Calculated properties

formula, symmetry, method, remark, result
B2 ScCu, Pm-3m, RPBE + Boltzmann transport, the same calculation in r2SCAN missed its lab check, "carrier mean free path of the electrons at 295 K, as the ρλ product over the electron-phonon resistivity 5.18 nm; current-weighted electron mean free path at 295 K 5.35 nm"
trigonal Ta2N, P-3m1, r2SCAN with spin–orbit coupling + Boltzmann transport, the same calculation in r2SCAN missed its lab check, "a-axis electron mean free path at 295 K, ρλ/ρph 5.08 nm; electron mean free path in the c direction at 295 K, as the ρλ product over the electron-phonon resistivity 5.91 nm; current-weighted electron mean free path along the a axis at 295 K 5.43 nm; current-weighted electron MFP along c at 295 K 6.16 nm"
Ag, Fm-3m, r2SCAN with spin–orbit coupling + Boltzmann transport, -, "carrier mean free path of the electrons at 295 K, as the ρλ product over the electron-phonon resistivity 48.6 nm; current-weighted electron mean free path at 295 K 50.0 nm"
C15 Al2Sc, Fd-3m, PBEsol + Boltzmann transport, the same calculation in r2SCAN missed its lab check, "carrier mean free path of the electrons at 295 K, as the ρλ product over the electron-phonon resistivity 7.50 nm; current-weighted electron mean free path at 295 K 8.38 nm"
L12 LaSn3, Pm-3m, RPBE + Boltzmann transport, the same calculation in r2SCAN missed its lab check; the lattice has imaginary phonons at 295 K in one or more functionals, "carrier mean free path of the electrons at 295 K, as the ρλ product over the electron-phonon resistivity 4.13 nm; current-weighted electron mean free path at 295 K 4.60 nm"
rock salt NbC, -, r2SCAN + Boltzmann transport, this method missed its lab check; the mean free path is too short for Boltzmann transport to be reliable, "carrier mean free path of the electrons at 295 K, as the ρλ product over the electron-phonon resistivity 2.92 nm; current-weighted electron mean free path at 295 K 3.05 nm"
orthorhombic NbPd2, Immm, PBEsol + Boltzmann transport, the same calculation in r2SCAN missed its lab check, "a-axis electron mean free path at 295 K, ρλ/ρph 6.85 nm; phonon-limited electron mean free path at 295 K along the b axis, calculated as ρλ divided by the phonon-limited resistivity 8.17 nm; electron mean free path in the c direction at 295 K, as the ρλ product over the electron-phonon resistivity 8.12 nm; current-weighted electron mean free path along the a axis at 295 K 8.26 nm; current-weighted average electronic mean free path in the b direction at 295 K 8.58 nm; current-weighted electron MFP along c at 295 K 9.15 nm"
orthorhombic CaAg, Cmcm, PBEsol + Boltzmann transport, the same calculation in r2SCAN missed its lab check, "a-axis electron mean free path at 295 K, ρλ/ρph 12.2 nm; phonon-limited electron mean free path at 295 K along the b axis, calculated as ρλ divided by the phonon-limited resistivity 12.6 nm; electron mean free path in the c direction at 295 K, as the ρλ product over the electron-phonon resistivity 14.3 nm; current-weighted electron mean free path along the a axis at 295 K 14.2 nm; current-weighted average electronic mean free path in the b direction at 295 K 14.8 nm; current-weighted electron MFP along c at 295 K 15.5 nm"
cubic MgAg2Zn, Fm-3m, r2SCAN with spin–orbit coupling + Boltzmann transport, the same calculation in r2SCAN missed its lab check, "carrier mean free path of the electrons at 295 K, as the ρλ product over the electron-phonon resistivity 18.4 nm; current-weighted electron mean free path at 295 K 19.2 nm"
hexagonal Zr4Al3, P6/mmm, r2SCAN + Boltzmann transport, this method missed its lab check, "a-axis electron mean free path at 295 K, ρλ/ρph 7.31 nm; electron mean free path in the c direction at 295 K, as the ρλ product over the electron-phonon resistivity 8.20 nm; current-weighted electron mean free path along the a axis at 295 K 8.31 nm; current-weighted electron MFP along c at 295 K 8.71 nm"
Zr3Al, Pm-3m, r2SCAN with spin–orbit coupling + Boltzmann transport, the same calculation in r2SCAN missed its lab check, "carrier mean free path of the electrons at 295 K, as the ρλ product over the electron-phonon resistivity 4.06 nm; current-weighted electron mean free path at 295 K 4.37 nm"
W, Im-3m, r2SCAN + Boltzmann transport, -, "carrier mean free path of the electrons at 295 K, as the ρλ product over the electron-phonon resistivity 18.0 nm; current-weighted electron mean free path at 295 K 19.9 nm"
Cu3Au-type PtCu3, -, r2SCAN + Boltzmann transport, this method missed its lab check, "carrier mean free path of the electrons at 295 K, as the ρλ product over the electron-phonon resistivity 28.0 nm; current-weighted electron mean free path at 295 K 30.9 nm"
hexagonal SrAg5, P6/mmm, r2SCAN + Boltzmann transport, this method missed its lab check, "a-axis electron mean free path at 295 K, ρλ/ρph 14.8 nm; electron mean free path in the c direction at 295 K, as the ρλ product over the electron-phonon resistivity 17.8 nm; current-weighted electron mean free path along the a axis at 295 K 16.5 nm; current-weighted electron MFP along c at 295 K 17.7 nm"
alpha-Pt2Si, -, RPBE + Boltzmann transport, the same calculation in r2SCAN missed its lab check, "a-axis electron mean free path at 295 K, ρλ/ρph 33.2 nm; electron mean free path in the c direction at 295 K, as the ρλ product over the electron-phonon resistivity 17.2 nm; current-weighted electron mean free path along the a axis at 295 K 36.3 nm; current-weighted electron MFP along c at 295 K 25.5 nm"
Mg2Ni3Si, R-3m, RPBE + Boltzmann transport, the same calculation in r2SCAN missed its lab check, "a-axis electron mean free path at 295 K, ρλ/ρph 11.1 nm; electron mean free path in the c direction at 295 K, as the ρλ product over the electron-phonon resistivity 12.5 nm; current-weighted electron mean free path along the a axis at 295 K 13.4 nm; current-weighted electron MFP along c at 295 K 13.7 nm"